First-principles data

PBEsol gives an Ag-for-Co substitution in intermetallic FeCoPtNi in Pmmm (1 out of 8) an energy of substitution of 0.88 eV. HSEsol predicts that a (110) thin film of ScAlN2 (scandium aluminum nitride) (≈8-Å-thick layer, film plane {100} in the underlying cubic frame) has an ionization energy of 4.22 eV. PBEsol gives the (110) surface plane of intermetallic TiWRu2 in P4/mmm (10.4 Å thick film) an avg. NN distance r_NN of 2.582 Å, a height difference between the highest and lowest nuclei in the film of 8.766 Å and a shortest interatomic distance d_min of 2.523 Å. PBE+D3(BJ) predicts that a 2D sheet of Hf2SnS3Se3 in Cm (2-layer slab) has a cleaving energy of 0.39 J/m². PBEsol gives a neutral Ti vacancy in Sr2TiO4 (strontium titanium oxide) in Immm (35-atom simulation cell, -0.75% equibiaxial strain parallel to (100)) a net spin magnetic moment per cell of 4 Bohr magnetons and a largest atomic spin magnetic moment of 0.590 Bohr magnetons. LAK gives the (11-20) surface plane of CdHgTe2 (cadmium mercury telluride) in P3m1 (9.2 Å thick film) an ionization energy of 5.37 eV. r²SCAN gives HfZrO4 (hafnium zirconium oxide) in I4_1/a an average volume per atom of 11.2 Å³/atom. r2SCAN+rVV10 predicts that Cs2K2Ag2SbBi in Pm (remark: doubtful) has a hole effective mass (harmonic mean over directions) of 1.500 m_0. PBEsol predicts that double perovskite Ba2NiWO6 has a net magnetization of 0.20 μ_B/atom. PBE gives Pd2Ni2SiGe3 in Pm (with +3% equibiaxial strain parallel to (001) in the ordered crystal's frame) a density of states N(E) averaged over approximately E_F ± 0.4 eV of 0.296 states/eV per atom. As measured, undoped MoO3 (α, orthorhombic) has a band gap of 3.0 eV (bulk, approximate value). LDA predicts that a neutral Mo vacancy in MoO3-II in P21/m (32-atom cell) has a computed largest gap near E_F of 1.431 eV and a computed HOMO-LUMO energy gap ΔE_HL of 0.527 eV. PBEsol+D3(BJ) gives the (010) surface of GeSi3O8 in Cmmm (9.1 Å film) an electron affinity χ of 5.64 eV.